Computed values

RS-DDH run on rhombohedral bismuth selenide (R-3m, rhombohedral), Y on the Bi site, substituted fraction x = 1/14 finished: calculated widest gap near the Fermi level = 0.962 eV, calculated gap between filled and empty levels = 0.962 eV; vs experiment: undoped Bi2Se3 (R-3m): band gap 0.3 eV (298 K)
DFT-HSE06 run on ReCs2FBr5 (I4mm, tetragonal), neutral Br-site vacancy (site 1 of 2), 36-atom supercell (remark: not the ground state; doubtful) finished: calculated widest gap near the Fermi level = 1.514 eV
vdW-DF-C09 run on Pb3SSe2 (P21/m, monoclinic) finished: calculated band gap = 0.4 eV
DFT-r2SCAN run on ZnCd7S7Te (R3m, rhombohedral), Ga on the Cd site (site 4 of 7), substituted fraction x = 1/21 finished: lattice constant a = 4.163 Å, lattice constant c = 82.12 Å, mean distance from the doped site to its 4 nearest neighbours = 2.447 Å, change in volume per atom = -0.203 %
DFT-PBEsol run on copper aluminum silicide (Cu5Al2Si) (I4/mmm, tetragonal), (100) surface plane, 7.5 Å slab (remark: doubtful: the cells may differ in a second way, such as a distortion that only some of them made, so their differences needn't come from the stated change) finished: work function = 4.4 eV
DFT-PBEsol run on ordered GaP0.75Sb0.25(010) slab (Cm, monoclinic), 7.9 Å slab finished: electron affinity = 4.2 eV
DFT (LDA) run on Pb4SnSSe4 (C2/m), (100) surface, 12.3 Å film finished: ionization energy = 4.9 eV
PBEsol+DMFT run on yttrium manganese palladium silicide (YMnPdSi2), (100) surface slab, around 8 Å in thickness finished: largest lasting moment of a d shell in the paramagnet = 3.204 μB, largest instantaneous moment of a d shell = 3.406 μB
DFT-HSE06 run on intermetallic CaYRh2(110) slab (P4/mmm, tetragonal), 7.1 Å slab (remark: doubtful: it includes the strain energy of another functional's geometry) finished: surface energy = 1.3 J/m²
OFR2 run on titanium selenide (Ti5Se4) (I4/m, tetragonal) finished: density of states within about 0.4 eV of the Fermi level = 0.782 states/eV per atom
DFT-r2SCAN run on ZrVPt6 (P4/mmm), neutral V vacancy, 32-atom cell finished: mean outward shift of the defect site's first shell of neighbours = 0.001 Å, largest shift of a host atom = 0.036 Å
PET-MAD-S 1.6 (machine-learned potential) run on intermetallic TiNbRu3Al (Amm2, orthorhombic) finished: lowest optical phonon at the zone centre (negative if imaginary) = 124.7 cm⁻¹